optB86b-vdW run on V3InC2 (P63/mmc) finished: average volume per atom = 11.8 Å3/atom
HISS+SOC run on ZnAu₂Al (P4/mmm) finished: average volume per atom = 15.7 Å3/atom
HSE12s run on Ni₂GeO₄ (Fd-3m) finished: average volume per atom = 9.8 Å3/atom
HSE06 hybrid DFT run on WTiSi₂ (Imm2) finished: average volume per atom = 14.5 Å3/atom